First-principles data

DFT (PBEsol) run on Cu2O in Imma, -0.5% biaxial strain in the (010) plane finished: density of states within about 0.2 eV of the Fermi level = 0.113 states/eV per atom, energy relative to the unstrained cell = 0.297 meV/atom, mean in-plane stress, positive in tension = -0.438 GPa